HSE06//r²SCAN+rVV10 predicts that the reaction NH2(surface) + HBr(g) → Br(surface) + NH3(g) on NH$_{2}$/H-terminated GaN(10$\bar{1}$0) (NH$_{2}$ on every top Ga, H on every top N) with 4.1 NH$_{2}$ nm⁻² exchanged for Br (0.99 nm² surface cell) (remark: not checked against measurements) has a mean energy of reaction for building up this coverage from zero of -1.04 eV and a mean energy change of the reaction on going from 2.0 nm⁻² to this coverage of -0.91 eV.
PBEsol ΔSCF on r²SCAN geometries gives the ($\mathrm{Al_{Hf}}$–$\mathrm{S_{O}}$) defect complex in monoclinic hafnium oxide (charge +3, on the O site with 3 Hf at 2.04 to 2.14 Å, atom: Hf with 6 O at 2.02 to 2.23 Å and 1 S at 2.68 Å, 2.3 Å from the defect) (remark: such values missed their lab check, which had only other elements; the frozen core may make Hf's shifts 10 to 20% too large) a Hf 4f core-level shift relative to the perfect crystal of 0.63 eV.
optB88-vdW//rev-vdW-DF2 gives the reaction Zr(CH3O)(MeCp)(CH3)* → Zr(MeCp)(CH3)* + CH3O* on Si-terminated ZrSi2(021) (axes c < a < b) (remark: the same calculation in rev-vdW-DF2 missed its lab check) a barrier height from the adsorbed reactant to the transition state of 0.76 eV.
rev-vdW-DF2 predicts that MoF6 adsorbed on Mo(321) precovered with 7.2 CO per nm² (1.11 nm² cell) (remark: a rough estimate, and no saddle; the path's top lies elsewhere) has an E$_{barrier}$ for adlayer penetration, from the gas phase of 0.19 eV.
r²SCAN+rVV10 predicts that a surface Si atom (bonded to 3 N, and to Cl of the adsorbate; 0.4 Å above the adsorbate-free surface's top heavy atom) beside reacted BCl3 (split into BCl2 (on N) and Cl (on Si)) on bare β-Si3N4(10-10) (coverage 0.76 per nm²) (remark: other products may be lower) has a smallest bonded Si–N distance of 1.69 Å, a longest Si–N bond length of 1.75 Å and a Si–Cl bond length to the adsorbate of 2.03 Å.
PBEsol predicts that the band of the rock of CH3 bonded to Si (mixed with the antisymmetric Si-C stretch of CH3 bonded to Si; the 2nd highest in wavenumber of 3 such; 2 modes per cell) at the reacting site before the step O-SiMe3* + [AlMe2(OiPr)]2 → O-Al2Me3(OiPr)2* + SiMe4 (earlier: SiMe3(NMe2) binds at O-H and loses NMe2 as HNMe2) on α-cristobalite SiO2(101) with 4.9 single silanols per nm² (1.6 nm² cell) (remark: such values missed their lab check in r2SCAN+rVV10) has an intensity-weighted band center in the harmonic approximation of 740 1/cm.
PBEsol on HSE06 geometries gives the ($\mathrm{Ge_{Zr}}$–$\mathrm{Mg_{Zr}}$) defect complex in m-zirconia (charge -1, spin 1/2, about C1 symmetry, nucleus: Zr with 7 O at 2.04 to 2.29 Å, 6.69 Å from the atom with the most spin) (remark: this charge is never the stable one; the isotropic part is numerically unsure by about 3 MHz; the isotropic part lacks core polarization) an isotropic hyperfine parameter a for zirconium-91 of -1.53 MHz.
HISS gives V_O with added Cl near the a-Al$_{2}$O$_{3}$/a-SiO$_{2}$ interface (distance from interface 1 into the amorphous Al$_{2}$O$_{3}$: 0.6 Å) (remark: one site in one model; not checked against measurements) an energy required to remove the Cl atom to a free neutral atom at fixed defect charge +1 of 4.25 eV.
PBE0-D3(BJ)/SMD//B3LYP-D4 gives In–O bond cleavage in the indium silicate cluster model In(OH)$_{2}$(H$_{2}$O)–OSi(OH)$_{3}$ by aqueous H$_{2}$O$_{2}$ with the reagent's O–O bond left intact (extra explicit waters: 3, etchant: 1 M, path: new group binds to the metal first) (remark: this method missed its lab check; includes the metal's uptake of water; the metal may hold too few waters; forms with a further bridge, which can be much lower, were left out) a Gibbs free energy at 25 °C of the 3rd intermediate (bond uncleaved, newly coordinated non-aqua ligand on the metal) minus that of the isolated reactants of -3.7 kJ mol⁻¹ and a Gibbs free energy of the product complex relative to the separated reactants at 25 °C of -11.2 kJ mol⁻¹.
binary-encounter-Bethe (BEB) theory on G0W0 levels//ωB97X-D3(BJ) gives gaseous PtOBr2 (name: dibromooxoplatinum) (remark: not checked against measurements; a ground state's spin is unsure) a total ionization cross section at an incident electron energy of 10 eV of 0.00439 Å², a total ionization cross section at an incident electron energy of 12 eV of 0.652 Å², a total ionization cross section at an incident electron energy of 15 eV of 2.82 Å², a total ionization cross section at an incident electron energy of 20 eV of 6.48 Å², a total ionization cross section at an incident electron energy of 30 eV of 11.2 Å² and a total ionization cross section at an incident electron energy of 50 eV of 14.8 Å².
r²SCAN+rVV10 on r²SCAN geometries gives an extra Sb atom in amorphous AlN (charge +1, mean over cells) (remark: not checked against measurements; a learned potential made the glass; a lower path may be missing) an E$_{m}$ (10 Å, from lowest-energy site) of 5.59 eV.
ωB97M-V/SMD//B3LYP-D4 gives the aqueous cleavage of the Si-N bond of Si(OH)F2-NHSiH3 (a cluster model of silicon nitride) by H2PO4⁻ (3 further explicit waters, etchant at 1 mol/L, associative path) (remark: this method missed its lab check) an electronic energy of the reactant complex relative to the isolated reactants of -52.9 kJ mol⁻¹, an electronic energy of the Si–O bond-forming first transition state with respect to the separated reactants of -59.2 kJ mol⁻¹, an electronic energy of the first intermediate (adduct) relative to the separated reactants of -70.3 kJ mol⁻¹, a ΔE$_{elec}$ of the H-transfer transition state TS2 vs. separated reactants of -45.3 kJ mol⁻¹, an electronic energy of the second intermediate (adduct) relative to the isolated reactants of -75.3 kJ mol⁻¹ and an electronic energy of TS3 (Si-N bond cleavage) relative to the separated reactants of -60.0 kJ mol⁻¹.
r2SCAN gives O_i near the a-ZrO$_{2}$/a-Al$_{2}$O$_{3}$ interface (a-Al$_{2}$O$_{3}$, 4.9 Å from interface 1, bonding 2 Al + 1 O (charge +2) / 4 Al (charge -2), E$_{F}$ = E$_{v}$ of a-ZrO$_{2}$, vs. the O$_{2}$ molecule) (remark: one site in one model; includes a wider rearrangement of the stack; not checked against measurements) a formation energy (q = -2) of 3.28 eV.
PBEsol predicts that the band of the skeletal bend at CH2 bonded to C and two Ru (mixed with the symmetric Ru-C stretch of CH2 bonded to C and two Ru; one mode per cell) at the reacting site after the step Et* → CH2=CH2* + H* (earlier: Et is adsorbed alone) on bare Ru(0001) surface (cell area 1.0 nm²) (remark: such values missed their lab check in r2SCAN+rVV10; the product may have lower forms) has a vibrational frequency in the harmonic approximation of 475 1/cm.
transition-state theory on HSE06-D3(BJ)//r²SCAN+rVV10 predicts that the etch step (*C)3SiF + F(g) → (*C)2SiF2 + *C• (F• breaking the Si-C back bond, from the Si side) on (0001) face of 4H-SiC with a monolayer of F, one on each top Si atom (0.98 nm² surface cell) (remark: this method missed its lab check on barriers; on the hexagonally stacked one of this polytype's two terraces; semilocal DFT tends to lower or remove radicals' barriers) has a log10(rate/s⁻¹) per free site, from the gas at 1 Torr and 25 °C of -9.0, a log10(rate/s⁻¹) per free site, from the gas at 1 Torr and 250 °C of -3.5 and a log10(rate/s⁻¹) per free site, from the gas at 1 Torr and 600 °C of -0.5.
RPBE//rev-vdW-DF2 gives the step SiH$_{2}$I$_{2}$* → SiHI$_{2}$* + H* on O-precovered CsCl-type RuSi(110) (Ru/Si termination, 12.3 O nm⁻²) (surface cell area 0.97 nm²) (remark: the surface itself rearranges; the layer rearranges into a lower form than its reference; it may split as it lands; the layer has a lower arrangement that the search missed; counts from the reactant's rearranged layer; the search may have missed a lower arrangement of the layer; may include a further rebuilding of the surface; the reactant is unbound in this method, so this means little) a barrier height from the adsorbed reactant to the transition state of 1.30 eV.